First-principles data

Task: estimate the r2SCAN+rVV10 result for OH/F-terminated TiN(111), the F filling every site of the would-be next N layer (coverage 1.08 per nm², reacted: split into O (on Ti) and HF (with F from the surface, unbound), 1 O-H bond opened) (remark: not checked against measurements; an idealized termination; other products may be lower).
Answer: ΔE$_{ads}$, reactive, from the gas phase (exothermic < 0) -3.78 eV

Q: What does optB88-vdW on rev-vdW-DF2 geometries give for an ordered monolayer of the thiol C11H22S (R-SH → RS* + ½ H2, R = undec-10-enyl) on bare Co(0001) surface (3.81 molecules per square nanometre, with 1 in the computational cell) (remark: this kind of calculation missed its lab check; such changes were mostly too negative; noisy by about 0.05 eV)?
A: The work-function modification Δϕ due to the coating is -1.60 eV.

Task: estimate the optB88-vdW//rev-vdW-DF2 result for cyclo[C(CH$_{3}$)(SiH$_{2}$)CHCHCHCH] on the Si-terminated ZrSi$_{2}$ (021) facet (axis convention c < a < b) (remark: the same calculation in rev-vdW-DF2 missed its lab check).
Answer: formation energy (gas-phase references: CH$_{4}$, SiH$_{4}$, H$_{2}$) 5.03 eV

Task: estimate the HSE06 result for the Zr$_\text{Si}$–Cu$_\text{i}$ pair in α-quartz SiO$_{2}$ (charge 0, spin 1/2, about C1 symmetry, nucleus: O with 1 Si at 1.59 Å and 1 Zr at 1.99 Å, 2.69 Å from the atom with the most spin) (remark: this charge is never the stable one).
Answer: a$_{iso}$(¹⁷O) -27.7 MHz, anisotropic ¹⁷O hyperfine coupling constant b (A∥ = a + 2b) -12.6 MHz, e²qQ/h for ¹⁷O -2.76 MHz, η$_{EFG}$ 0.38, net unpaired spin inside the atomic Voronoi polyhedron 0.093 electrons and s-orbital spin population in the atom's PAW sphere 0.003 electrons

Task: estimate the HSE06 (relaxed in HSE06) result for O interstitial in amorphous Ga-Zn-O (Ga:Zn = 2:1) (at a site where it rests at charge 0 as a peroxide ion, with O bonded to Ga at 1.90 Å, and O bonded to Zn at 2.05 Å, Zn at 2.08 Å, Ga at 2.19 Å, Fermi level at the conduction band minimum, against ½O2) (remark: a learned potential made the glass; not checked against measurements, and a related check on crystals missed; one site in one model).
Answer: charged-state formation energy (q = 0) 0.85 eV

Q: What does r²SCAN give for Ga substituting for Hf near the a-HfO$_{2}$/a-InGaZnO$_{4}$ interface (0.6 Å from interface 2 in a-HfO$_{2}$, coordinated by 8 O) (remark: one site in one model; the glass itself may hold the carrier; involves a charge at which the stack's own anions bond to each other; the same calculation in HSE06 missed its lab check)?
A: The Fermi level above the amorphous InGaZnO$_{4}$ VBM at which charge states +1 and -1 have equal formation energy is 0.67 eV.

Q: What does harmonic transition-state theory on RPBE//rev-vdW-DF2 give for SiH(CH$_{3}$)$_{3}$_ads → SiH(CH$_{3}$)$_{2}$_ads + CH$_{3}$_ads on the Ru(0001) slab (areal density of preadsorbed CH$_{3}$ = 5.9 nm⁻²) (1.02 nm² surface supercell) (remark: an adsorbed state may be short-lived; only an estimate, as no saddle converged; may be too fast, as any rise to the separated fragments isn't counted; the reactant is unbound in this method, so this means little)?
A: The log10(k$_{f}$/s⁻¹) at 200 °C is -3.3, the log10(k$_{f}$/s⁻¹) at 300 °C is -0.9 and the log10(k$_{f}$/s⁻¹) at 400 °C is 0.9.

Q: What does r2SCAN on HSE06 geometries give for Mg on Ga's site next to S on O's site in β-Ga2O3 (space group C2/m) (charge 0, spin 1/2, on the O site with 3 Ga at a mean 1.91 Å and the Ga site with 6 O at a mean 2.00 Å, about C1 symmetry, nucleus: Ga with 6 O at 1.92 to 2.07 Å, 3.19 Å from the atom with the most spin) (remark: this charge is never the stable one; the isotropic part lacks core polarization; in a test radical the isotropic part was over 25% off the all-electron value)?
A: The ⁶⁹Ga isotropic hyperfine coupling is -23.8 MHz and the ⁶⁹Ga anisotropic hyperfine parameter b (A∥ = a + 2b) is -0.51 MHz.

Q: What does PBEsol ΔSCF on r2SCAN geometries give for the Al$_\text{Ti}$–F$_\text{O}$ pair in antiferrodistortive SrTiO$_{3}$ (charge 0, on the O site with 2 Ti at 1.96 Å and 4 Sr at 2.76 Å, atom: Al with 5 O at 1.85 to 1.91 Å and 1 F at 1.95 Å, part of the defect) (remark: such values missed their lab check, which had only other elements)?
A: The Al 2p core-level shift with respect to Al_Ti in the -1 charge state is 0.20 eV.

Q: What does r2SCAN+rVV10 give for the reaction CH3* + H* → CH4(g) (recombinative desorption) at two top atoms that face each other across a trough (Ga-CH3 and N-H) on otherwise clean GaN(10-10) (1.32 nm² cell) (remark: this method missed its lab check on barriers)?
A: The barrier height is 1.51 eV and the reverse barrier height with respect to the products in their adsorbed state is 0.67 eV.

Q: What does HSE06 on r2SCAN geometries give for a Ga atom (bonded to 4 O; 3.13 Å from the defect) at an O vacancy holding one H (charge +1; as H on metal; the missing O was bonded to 2 Ga; nearest metals Ga at 1.8 Å, Ga at 2.4 Å, Zn at 2.7 Å, Ga at 2.9 Å and Zn at 3.0 Å) in a-In–Ga–Zn–O with cation ratio In:Ga:Zn = 1:4:1 (remark: such values missed their lab check; a learned potential made the glass)?
A: The C_Q(⁷¹Ga) is -23.8 MHz.

Task: estimate the HSE06-D3//r2SCAN+rVV10 result for hexafluoroacetylacetone (enol) adsorbed on hydroxylated wurtzite ZnO(0001), with 5.6 bridging OH per nm² (adsorbed as the whole molecule, 0.92 per square nanometre) (remark: not checked against measurements; the slab has an unscreened polarization field; a bond of the surface opens).
Answer: E$_{ads}$ (negative for stable adsorption) -2.51 eV

Task: estimate the HSE06 on r2SCAN geometries result for a Zn atom (bonded to 4 O; 3.51 Å from the defect) at interstitial H (charge +1; as a hydroxyl; nearest metals Zn at 2.3 Å, Zn at 2.5 Å, Zn at 2.5 Å, In at 2.6 Å and Zn at 2.7 Å) in amorphous In-Zn oxide (In:Zn = 1:2) (remark: such values missed their lab check; a learned potential made the glass).
Answer: ⁶⁷Zn quadrupole coupling constant (C_Q) 17.6 MHz

Q: What does r2SCAN+rVV10 give for a top Ca atom (originally bonded to 7 F) carrying 1 C2H5 (the surface has 1 F fewer) on CaF$_{2}$(111) surface (surface unit cell of 1.52 nm²)?
A: The Ca Bader charge is 1.68 e, the Σq_Bader over the ligands is -0.77 e, the outward relaxation of the Ca atom is 0.01 Å, the d$_{min}$(Ca–surface) is 2.33 Å and the number of bonds still linking the Ca atom to the surface is 6.

Q: What does r²SCAN give for a freestanding 0.9-nm-thick (100)-oriented thin film of HfN (space group #225) (thickness of 4 atomic planes)?
A: The geometry-optimised interlayer separation (layers 1 and 2 from the top) is 2.224 Å, the geometry-optimised interlayer separation (layers 2 and 3 from the top) is 2.265 Å and the geometry-optimised interlayer separation (layers 3 and 4 from the top) is 2.224 Å.

Task: estimate the PBEsol on rescaled r2SCAN geometries result for sulfur trapped by the silicon vacancy in WSi$_{2}$ (space group #139) (S coordinated by 5 W and 9 Si) (remark: not checked against measurements).
Answer: vacancy trapping energy of interstitial sulfur neglecting zero-point energy (positive when trapping is favorable) 6.94 eV and zero-point-corrected vacancy binding energy E$_{bind}$ of interstitial S (ZPE from r2SCAN, positive when binding is favorable) 6.98 eV

Task: estimate the RPBE//rev-vdW-DF2 result for Ir(CH$_{2}$CHCH$_{2}$) adsorbed on Si-terminated IrSi(011) (axes b < a < c) carrying 15.3 preadsorbed Si per nm² (1.57 nm² surface supercell) (remark: the same calculation in rev-vdW-DF2 missed its lab check on clean surfaces; the surface itself rearranges; an adsorbed state may be short-lived; the layer is metastable).
Answer: formation energy (reference species: Ir(s), CH$_{4}$(g), H$_{2}$(g)) 1.27 eV and change in adsorption energy relative to the clean surface (positive = weaker binding) -1.83 eV

Task: estimate the HSE06 on r2SCAN geometries result for the recoil ejection of TiF from the surface of fluorinated anatase TiO2(001), with 4.7 terminal F per nm² (center-of-mass impulse on TiF along the outward normal, with its Ti atom 1.45 Å below the highest atom and 4 Ti-O bonds to the substrate, cell area 1.28 nm², T = 0 K) (remark: not checked against measurements).
Answer: rigid separation energy of neutral TiF from the surface (no atoms relaxed) 16.29 eV

Q: What does r2SCAN+rVV10//rev-vdW-DF2 give for the sublimation Al2(tBu)4(CH5N2)2(s) → Al2(tBu)4(CH5N2)2(g) (CH5N2 has SMILES CN[NH-]) (molecular crystal, P21/c symmetry, primitive-cell Z = 4, hypothetical structure with the Ga analogue as template) (remark: the same calculation in rev-vdW-DF2 missed its lab check on differences between like compounds)?
A: The electronic energy change on sublimation (no vibrational terms) is 150.3 kJ/mol and the heat of sublimation at 298 K (approximated as static energy − 2RT) is 145.4 kJ/mol.

Task: estimate the ωB97X-D3(BJ) result for the transition state of the gas-phase ligand exchange Ta(N(CH3)2)5 + Si2H6 → TaH(N(CH3)2)4 + CH3N(CH3)SiH2SiH3 (singlet PES).
Answer: absolute frequency of the imaginary mode 91 cm-1, r_Ta–Si (extra reactant–reactant bond) 3.03 Å, MBO(Ta–Si) for the additional bond between reactants 1 and 2 0.18 and Σq_Hirshfeld (atoms of reactant 1) 0.20 e

Task: estimate the HSE06 result for Ti$_\text{Al}$ in Al$_{4}$Sb$_{3}$As (space group #215) (alloy with an ordered atomic arrangement) (remark: this method missed its lab check).
Answer: highest stable defect charge state 1 e and lower end of the stable charge-state range -1 e

Task: estimate the optB88-vdW//rev-vdW-DF2 result for Al(N(CH3)2)3F adsorbed on Al-terminated D023-ZrAl3(110) (remark: the same calculation in rev-vdW-DF2 missed its lab check).
Answer: formation energy relative to Al(s), CH$_{4}$(g), NH$_{3}$(g), HF(g) and H$_{2}$(g) -0.15 eV

Q: What does r2SCAN ΔSCF on r2SCAN+rVV10 geometries give for a C atom (bonded to 3 H and N; C-N 1.45 Å) of intact adsorbed Zr(NMe2)4 on hydroxylated m-ZrO$_{2}$(-111) at a bridging OH coverage of 4.5 nm⁻² (coverage 0.75 × 10¹⁴ cm⁻²) (remark: its lab check passed, but had no case like this; a bond of the surface opens)?
A: The E$_{B}$(C 1s) (adsorbate-free surface E$_{vac}$ = 0, calibrated to one experimental line) is 290.55 eV.

Q: What does PBEsol on HSE06 geometries give for Co on B's site in BN (space group F-43m) (charge +1, spin 1/2, about Cs symmetry, nucleus: B with 4 N at 1.55 to 1.56 Å, 2.64 Å from the atom with the most spin, mean of 2 alike)?
A: The ¹¹B Fermi contact term A$_{iso}$ is 4.71 MHz, the b(¹¹B) (A∥ = a + 2b) is 1.22 MHz, the ¹¹B quadrupolar coupling constant C$_{Q}$ is 0.35 MHz and the net unpaired spin inside the atomic Voronoi polyhedron is 0.007 electrons.

Q: What does r2SCAN ΔSCF on r2SCAN+rVV10 geometries give for an N atom (bonded to 4 Al of the surface) of reacted NF3 (split into N (on Al) and 3 × F (on Al)) on clean Al(111) surface (coverage 0.91 × 10¹⁴ cm⁻²) (remark: its lab check passed, but had no case like this; other products may be lower)?
A: The N 1s binding energy (referenced to the Fermi level, calibrated to one measured line) is 396.47 eV.

Task: estimate the PBEsol on r2SCAN geometries result for amorphous Ru$_{50}$Ti$_{50}$ with one Ti atom replaced by Hf (sample mean, one value per site) (remark: the same calculation in r2SCAN missed its lab check; a learned potential made the glass; some hops don't start from their lowest state; only 1 site gave a value; sites were chosen for an easy hop of the host's atom).
Answer: vacancy-hop activation energy relative to Ti self-diffusion (migration barrier difference minus binding energy) -0.42 eV

Q: What does ωB97M-V//ωB97X-D3(BJ) give for the gas-phase dissociation Rh(iPr-amd)(C2H4)⁻ → Rh(C2H4) + iPr-amd⁻ (iPr-amd: N,N'-diisopropylacetamidinato) (remark: not checked against measurements)?
A: The D(0 K) is 2.15 eV.

Q: What does PBEsol on rescaled r2SCAN geometries give for O trapped at a vacancy of N in Ta4N5 (space group I4/m) (the lowest of the inequivalent N sites) (remark: not checked against measurements)?
A: The log₁₀(N$_{vac}$/N$_{host}$) for a trapped O fraction of 0.5 at T = 100 °C is -70.6, the log₁₀(N$_{vac}$/N$_{host}$) for a trapped O fraction of 0.5 at T = 400 °C is -39.3 and the log₁₀(N$_{vac}$/N$_{host}$) for a trapped O fraction of 0.5 at T = 800 °C is -24.8.

Q: What does HSE06 give for near-interface oxygen vacancy in a-La$_{2}$O$_{3}$/a-HfO$_{2}$ (z = 1.2 Å into a-La$_{2}$O$_{3}$ (z = 0 at interface 1), bonding neighbors: 1 Hf, 3 La) (remark: one site in one model)?
A: The total spin magnetic moment (q = +2) is 0.00 Bohr magnetons and the smallest La-La interatomic distance across the vacant site (charge state +2) is 3.84 Å.

Q: What does r²SCAN give for Sr+W co-substituted HfO$_{2}$ with the tetragonal P42/nmc structure (cation-site fractions: 6.25% Sr, 6.25% W) (σ = 0, single SQS configuration, Hf$_{28}$Sr$_{2}$W$_{2}$O$_{64}$) (remark: not checked against measurements; the tetragonal cell is distorted, and is tetragonal only on average)?
A: The tr(ε$_{∞}$)/3 is 4.74.

Task: estimate the HSE06 on r2SCAN geometries result for Cl:CdSe in the wurtzite (P6₃mc) phase at [Cl] = 1.1×10²¹ cm⁻³ (6.25% of the Se sites) (periodically arranged neutral impurities, cell dimensions from r2SCAN+rVV10 for the undoped crystal, no spin-orbit interaction) (remark: this method missed its lab check).
Answer: optical effective mass along the c axis (undoped host, rigid bands, same electron concentration) 0.422 m_0 and optical effective mass normal to c of the undoped host at the same electron density in the rigid-band approximation 0.454 m_0

Task: estimate the HSE06 on r2SCAN geometries result for an O atom (bonded to 2 In and 2 Zn; 3.01 Å from the defect) at an O vacancy (charge 0; the missing O was bonded to 1 In and 3 Zn; nearest metals Zn at 1.6 Å, Zn at 1.8 Å, Zn at 1.8 Å, In at 2.6 Å and Zn at 3.1 Å) in amorphous In-Zn mixed oxide with a molar In-to-Zn ratio of 1:3 (remark: such values missed their lab check; a learned potential made the glass; the sign means little, as η is near 1).
Answer: C_Q (e²qQ/h) of ¹⁷O 1.35 MHz